Computed values

Within HSE06, the (100) surface of Sn3Si6C (Imm2) (7.8 Å film) is found to have an E$_{vac}$ − E$_{F}$ of 4.46 eV.
A (110)-oriented surface of Ba$_{2}$ZnIn (Fm-3m) (14.5 Å film) was studied in r²SCAN, where its E$_{vac}$ − E$_{F}$ equals 2.61 eV.
Within PBEsol, a (110)-oriented surface of Cr$_{3}$Rh$_{7}$ (C2/m) (14.4 Å film) (remark: not the ground state) is found to have an E$_{vac}$ − E$_{F}$ of 4.77 eV.
The neutral indium vacancy (VIn) (site 1 of 3) in a sheet of ordered In$_{0.875}$Ga$_{0.125}$Se (32-atom cell) was studied in r2SCAN+D3(BJ)-ATM (remark: doubtful), where its E$_{vac}$ − E$_{F}$ equals 5.44 eV.